TASK gives an O vacancy with 2 N in place of 2 O beside it near the interface of amorphous Al2O3 on β-Ga2O3(-201) (1.1 Å into the β-Ga2O3 from interface 1) (remark: one site in one model; a metastable level in HSE06; involves a charge at which two N have bonded as N2 or its anion; the defect moves or rebonds away from this site; includes a wider rearrangement of the stack; the same calculation in HSE06 missed its lab check) an ε(+6/+5) above the β-Ga2O3 valence band maximum of 1.21 eV, an ε(+5/+4) above the β-Ga2O3 valence band maximum of 0.95 eV and an ε(+4/+3) above the β-Ga2O3 valence band maximum of 1.24 eV.

DFT-r2SCAN gives a missing O atom near the interface of noncrystalline SiO2 with the β-Ga2O3(-201) surface (6.1 Å into the β-Ga2O3 from interface 1, at a site bonded to 4 Ga) (remark: one site in one model; a metastable level in HSE06; the same calculation in HSE06 missed its lab check) an ε(+1/0) above the β-Ga2O3 valence band maximum of 1.95 eV.